Computed values

Task: estimate the r2SCAN meta-GGA result for zinc sulphide [P6<sub>3</sub>/mmc].
Answer: energy per atom referenced to the R3m structure 339.5 meV per atom

Task: estimate the DFT-LDA result for MgCdTe<sub>2</sub> [I-42d] (remark: doubtful: it includes the strain energy of another functional's geometry).
Answer: energy per atom referenced to the R3m structure 3.02 meV per atom

Q: What does TPSS give for BiSb [P63/mmc]?
A: The energy per atom referenced to the R3m structure is 88.55 meV per atom.

Task: estimate the PET-OMat-S (machine-learned potential) result for 3C-silicon carbide.
Answer: energy per atom referenced to the R3m structure -4.98 meV per atom

Q: What does PBE+U give for CuZnO2 [P3m1] (remark: doubtful: it includes the strain energy of another functional's geometry)?
A: The energy per atom referenced to the R3m structure is -0.27 meV per atom.

Task: estimate the DFT (PBEsol) result for CdZnS<sub>2</sub> [P3m1].
Answer: energy per atom referenced to the R3m structure 2.43 meV per atom

Task: estimate the PBE+D3 result for 4H-CdI2 [P63mc].
Answer: energy per atom referenced to the R3m structure -1.12 meV per atom

Task: estimate the GFN1-xTB (tight binding) result for SiSn [Pm-3m].
Answer: energy per atom referenced to the R3m structure -104.3 meV per atom

Task: estimate the PBEsol+U result for PbTiO3 [Amm2].
Answer: energy per atom referenced to the R3m structure -0.41 meV per atom

Q: What does PW91 give for delafossite cuprous aluminate [R-3m]?
A: The energy per atom referenced to the R3m structure is -446.5 meV per atom.

Task: estimate the DFT (PBEsol) result for SnGe [P6<sub>3</sub>mc].
Answer: energy per atom referenced to the R3m structure -45.59 meV per atom

Q: What does MACE-MPA-0 (machine-learned potential) give for cubic perovskite BTO?
A: The energy per atom referenced to the R3m structure is 12.97 meV per atom.

Task: estimate the LDA (VWN) result for β-indium monoselenide (remark: doubtful: it includes the strain energy of another functional's geometry).
Answer: energy per atom referenced to the R3m structure 2.03 meV per atom

Task: estimate the PBE+D3(BJ) result for MgZnO<sub>2</sub> [R-3m].
Answer: energy per atom referenced to the R3m structure -52.83 meV per atom

Task: estimate the DFT (PBEsol) result for SiGe [P6<sub>3</sub>/mmc] (remark: doubtful: it includes the strain energy of another functional's geometry).
Answer: energy per atom referenced to the R3m structure 261.9 meV per atom

Task: estimate the DFT (PBEsol) result for MgAl2O4 spinel [Fd-3m].
Answer: energy per atom referenced to the R3m structure -51.47 meV per atom

Q: What does DFT-LDA give for anti-litharge copper iodide?
A: The energy per atom referenced to the R3m structure is -38.85 meV per atom.

Q: What does WC give for STO [P4mm] (remark: doubtful: it includes the strain energy of another functional's geometry)?
A: The energy per atom referenced to the R3m structure is -2.98 meV per atom.

Q: What does DFT-LDA give for NaVS<sub>2</sub> [P-3m1] (remark: doubtful: it includes the strain energy of another functional's geometry)?
A: The energy per atom referenced to the R3m structure is -10.81 meV per atom.

Q: What does MACE-MPA-0 (machine-learned potential) give for bismuth phosphide [F-43m]?
A: The energy per atom referenced to the R3m structure is 200.3 meV per atom.

Q: What does SevenNet-0 (machine-learned potential) give for potassium niobium oxide [R-3]?
A: The energy per atom referenced to the R3m structure is 19.87 meV per atom.

Q: What does r2SCAN+rVV10+SOC give for Cd<sub>2</sub>SeTe [P-4m2]?
A: The energy per atom referenced to the R3m structure is -4.42 meV per atom.

Q: What does DFT (PBEsol) give for ilmenite CdSnO3 [R-3]?
A: The energy per atom referenced to the R3m structure is -229.8 meV per atom.